Computed values

Calculations on Zr2CN (Pmma) with r2SCAN yield a calculated density of 6.899 g cm⁻³, a mean nearest-neighbour distance of 2.318 Å, a unit-cell edge length a of 5.474 Å, a lattice parameter b of 3.257 Å, a lattice parameter c of 5.628 Å and a ⟨d⟩ from the Zr site to its 6 NNs of 2.324 Å.

With r2SCAN+SOC, we obtain for Al4NSb3 (I-42m) (uniaxial strain ε = +1.5% along [110]) a volume of 23 Å³/atom.